Simulation summary

ZrO2:Lu (Pca2₁, 6.25% cation-site substitution, 1.56% of O sites vacant for charge balance), (001) film, -2% biaxial strain, one Zr30Lu2O63 SQS; r2SCAN+rVV10; effective coordination number around Lu: 6.4; mean bond length around Lu: 2.201 angstrom; effective coordination number around Zr: 6.7; mean bond length around Zr: 2.128 angstrom; effective coordination number around O: 3.4; mean bond length around O: 2.130 angstrom
polar orthorhombic (Pca21) ZrO2 with Lu on 6.25% of the cation sites and Ta on 6.25% of the cation sites, stress-free, one quasi-random Zr28Lu2Ta2O64 cell; r2SCAN+rVV10; effective coordination number around Lu: 6.8; mean bond length around Lu: 2.229 angstrom; effective coordination number around Zr: 6.7; mean bond length around Zr: 2.146 angstrom; effective coordination number around Ta: 6.6; mean bond length around Ta: 2.045 angstrom